cyclo[CH(O)CH2CH2CHCHCH2CH2CH]* + O* → cyclo[CCH2CH2CH(O)CHCH2CH2CH]* + OH* on Rh(111)
functional: RPBE//rev-vdW-DF2
activation energy relative to the separately adsorbed reactants: 1.22 eV

gaseous Mo(NtBu)H2, name: (tert-butylimido)dihydridomolybdenum
functional: ωB97M-V//ωB97X-D3(BJ)
remark: not checked against measurements
VIE: 8.22 eV
IE_ad: 6.84 eV
vertical first electron affinity: 0.77 eV
adiabatic electron affinity: 1.08 eV
VDE of the anion: 1.73 eV

LaRu4Sb12 [Im-3], r2SCAN structure
functional: r²SCAN + Boltzmann transport with a constant relaxation time
remark: this method missed its lab check on Hall coefficients for a constant mean free path
low-field ordinary Hall constant at 295 K (positive if hole-like): 22.7 ×10⁻¹⁰ m³/C

the gas-phase reaction Si(NEtMe)4 → SiH(NEtMe)3 + MeN=CHMe
functional: transition-state theory on r²SCAN-D4//PBE0-D3(BJ)
remark: not checked against measurements
decadic logarithm of k∞ in s⁻¹ at a temperature of 200 °C: -20.1
decadic logarithm of k∞ in s⁻¹ at a temperature of 300 °C: -14.3
decadic logarithm of k∞ in s⁻¹ at a temperature of 400 °C: -10.2

B2 YAl, cell and coordinates from the r²SCAN meta-GGA
functional: r²SCAN
ρ₀λ product (constant mean free path approximation): 22.9 ×10⁻¹⁶ Ω m²

YAl3N4 [Cm], Ni on Al's site, an ordered alloy, on the 2a site with 4 N neighbours at a mean 1.96 Å
functional: r²SCAN
unpaired electron count at charge +3: 0.0
unpaired electron count at charge 0: 3
unpaired electron count at charge -1: 2
unpaired electron count at charge -2: 1
μ_Ni in the PAW sphere at defect charge state q = 0: 1.71 Bohr magnetons
μ_Ni in the PAW sphere at defect charge state q = -1: 1.50 Bohr magnetons

aluminum [Fm-3m, #225], Si_Al-N_i pair, separated by 4.37 Å, 1 host atom adjacent to both, 4 Al around N, 108-site supercell
functional: r²SCAN
V_rel(pair) − ΣV_rel(isolated defects): 0.1 Å^3
largest shift in position of any host atom: 0.15 Å
net Bader charge of silicon: -1.64 e
minimum Si-Al distance: 2.71 Å
off-center displacement of Si: 0.03 Å
net Bader charge of nitrogen: -2.46 e

(111) face of bare copper, ordered monolayer of the phosphonic acid C8H19O3P (R-PO(OH)2 → RPO3* + H2, R = octyl), 5.21 molecules/nm², 2 per cell
functional: BEEF-vdW on rev-vdW-DF2 geometries
remark: not checked against measurements; includes a rearrangement of the surface
per-molecule reaction energy ΔE_r (from the uncoated surface and gaseous reactant, ΔE_r < 0 favorable): -0.35 eV

gas-phase dissociative ionization e⁻ + Zr(OMe)4(OH2) → Zr(OMe)4⁺ + H2O + 2 e⁻
functional: r²SCAN-D4//ωB97X-D3(BJ)
remark: not checked against measurements
thermodynamic threshold (T = 0 K): 9.08 eV

SiH2I* → SiHI* + H* on Ni/Si-terminated NiSi(111)
functional: r²SCAN+rVV10//rev-vdW-DF2
remark: not checked against measurements
energy of reaction with all species adsorbed separately: -0.66 eV

surface-bound SiH3F on IrSi (011) in the b < a < c axis setting, Si-terminated
functional: detailed balance with unit sticking on rev-vdW-DF2
remark: this method missed its lab check on binding energies; some starts fell apart, so it may be short-lived
log10 of the desorption rate constant in s⁻¹ at 200 °C: 12.2
log10 of the desorption rate constant in s⁻¹ at 300 °C: 12.6
log10 of the desorption rate constant in s⁻¹ at 400 °C: 12.8

transformation of NH2OH plus GeH2(GeH3)2 into GeH(GeH3)2(ONH2) plus H2 under aqueous conditions, 1 M in pure H2O, no dissociation, no explicit solvent waters
functional: r²SCAN-D4/SMD//B3LYP-D4
remark: checked against only a few measurements
Gibbs free energy of reaction at 25 °C: 3.6 kJ mol⁻¹

F + Te system (two neutral atoms in free space), lowest state found, referenced to the free atoms
functional: scalar-relativistic PBE0
remark: not checked against measurements
interatomic potential at 0.2 Å: 8544.7 eV
interatomic potential at 0.25 Å: 5260.6 eV
interatomic potential at 0.3 Å: 3467.3 eV
interatomic potential at 0.35 Å: 2416.1 eV
interatomic potential at 0.4 Å: 1735.3 eV
interatomic potential at 0.45 Å: 1258.8 eV

AlN(0001) with 0.75 ML NH2 + 0.25 ML NH3 on the surface Al atoms, reaction N-H* + Hf(NO3)4 → N-Hf(NO3)3* + HNO3, 10 Pa gas pressure, 1.00 nm² cell
functional: transition-state theory on ωB97M-V//r²SCAN+rVV10
remark: r2SCAN+rVV10 missed its lab check on sticking probabilities; a higher saddle may lie on the way; an upper limit; the polar slab has an unscreened field
decadic logarithm of the reaction probability per incident molecule at 250 °C: -17.5

HZO [Pc, #7], W_Hf defect, overall spin moment 2 μB when the defect charge is -2, 1 μB when it is -3
functional: HSE
remark: one charge is never the lowest (negative U); the host also self-traps holes; such energies were too low in their lab check
vertical emission energy for radiative hole capture at charge state -3: 3.75 eV

one Ir atom on free-standing pristine monolayer 1H-TaS2
functional: rev-vdW-DF2
remark: not checked against measurements
penetration barrier through the sheet from the most stable site: 2.97 eV

clean (0001) surface of ruthenium, surface Ru atom (bonded to 9 Ru, and to O of the adsorbate; 0.1 Å above the adsorbate-free surface's top heavy atom; one of 3 alike) beside the adsorbed product of the step RuO4 → RuO3* + O*, at a coverage of 0.99/nm²
functional: RPBE ΔSCF on r²SCAN+rVV10 geometries
remark: its lab check passed, but had no case like this; the product may have lower forms
binding energy of the Ru 3d5/2 photoemission line (zero at the Fermi level, calibrated using one measured line): 280.03 eV
Ru 3d5/2 chemical shift referenced to the substrate's own Ru 3d5/2 line: 0.03 eV

Cu2O(100) with 5.6 bridging OH per nm² (a model of copper's native oxide) versus methylated amorphous SiO2 (a model of SiOCH), with 2.8 Si-CH3 and 1.4 OH per nm², initial uptake of bis(ethylcyclopentadienyl)ruthenium after the inhibitor aniline (100 Pa; a layer with a one-molecule gap in each cell wherever it stays), precursor at 10 Pa
functional: transition-state theory on optB88-vdW//r²SCAN+rVV10 (no better than guessing on published processes)
remark: r2SCAN+rVV10 missed its lab check on sticking probabilities; first steps on ideal surfaces, not a film's selectivity; one patch of a glass that a learned potential made; the limits are for a further step that takes 1 s or no time; the slab may have a lower form; this approach missed its lab check on selectivity; uptake on SiOCH is rough; uptake on oxidised Cu is rough
lower bound of log10 of the oxidized-Cu-to-SiOCH uptake-rate ratio at 150 °C: -1.7
upper estimate of the log10 relative uptake rate, surface-oxidized Cu versus SiOCH, at 150 °C: 2.0

bare platinum(111), reaction MoO2Cl2 → MoO2Cl* + Cl* at a full inhibitor layer of 3-hexyne (bound by hexyne → C6H9* + ½ H2; 3.0 per nm²), 10 Pa gas pressure, 1.67 nm² cell
functional: transition-state theory on optB88-vdW//r²SCAN+rVV10
remark: not checked against measurements; an unconfirmed saddle; the product can fall back, so it assumes a further step that takes 1 s; with estimated vibrations
common logarithm of the net per-site reaction rate in s⁻¹ at 250 °C, competition from other reactions ignored: -25.1
common logarithm of the net per-site reaction rate in s⁻¹ at 400 °C, competition from other reactions ignored: -22.4
common logarithm of the net per-site reaction rate in s⁻¹ at 550 °C, competition from other reactions ignored: -20.7

InGaZnO4 in a low-density amorphous state at 4.75 g/cm³, In atom (bonded to 5 O; 3.96 Å from the defect) at interstitial H (charge -1; as H on metal; nearest metals Ga at 1.5 Å, Ga at 3.2 Å and In at 4.0 Å)
functional: r²SCAN
remark: such values missed their lab check, which had only other elements; a learned potential made the glass; usually not the lowest form at this charge
¹¹⁵In quadrupolar coupling constant C_Q: -201 MHz
η_Q: 0.78

the gas-phase ion-pair formation e⁻ + MnO2F → MnO2⁺ + F⁻ + e⁻
functional: r²SCAN-D4//ωB97X-D3(BJ)
remark: not checked against measurements; the double hybrid and the other functionals disagree; a ground state's spin is unsure
thermodynamic threshold (T = 0 K): 11.49 eV

F⁻-induced Si–Ge bond scission in the SiGe model cluster Si(GeH3)3-GeH3 in water, 3 added explicit waters, c(etchant) = 1 mol/L, along the associative path
functional: PBE0-D3(BJ)/SMD//B3LYP-D4
remark: this method missed its lab check
reactant-complex free energy at 25 °C, referenced to the free reactants: 30.5 kJ mol⁻¹
first transition-state free energy referenced to the reactants at infinite separation (silicon–fluorine bond formation, 25 °C): 78.0 kJ mol⁻¹
ΔG(INT1, adduct) at 25 °C relative to separated reactants: 67.6 kJ mol⁻¹
free energy of intermediate 2, with the bond cleaved and a new group on the centre, relative to the isolated reactants at 25 °C: 94.1 kJ mol⁻¹
G_rel of TS3 (Si–O formation + H transfer, 25 °C, zero at isolated reactants): 119.5 kJ mol⁻¹
Gibbs free energy of the product complex relative to the separated reactants at 25 °C: 30.3 kJ mol⁻¹

gas-phase reaction CH3CH2OH + SiF(OSiH3)3 → HF + Si(OSiH3)3(OCH2CH3), second reactant: a molecular model of a fluoride; surface modeled: silica
functional: r²SCAN-D4//ωB97X-D3(BJ)
remark: not checked against measurements
ΔH‡ (298 K, singlet path, vs. separated reactants): 67.8 kJ mol⁻¹

clean dimer-reconstructed Si(001)-2×1, four dimers per supercell, reaction Si2H6(g) → SiH3* + SiH3* (dissociative adsorption; the two halves go to facing atoms of two dimer rows) at whichever two nearby dimer atoms give the lowest path (bare Si and bare Si), surface cell area 1.18 nm²
functional: HSE06-D3(BJ)//r²SCAN+rVV10
remark: r2SCAN+rVV10 missed its lab check on barriers; a spin crossing wasn't calculated; a state with two lone dangling bonds may have a lower, spin-polarized form
activation barrier relative to the adsorbed state: 0.43 eV
ΔE_TS with reactants at infinite separation as reference: -0.40 eV
maximum uphill energy along the reaction pathway, from any state to any later one: 0.43 eV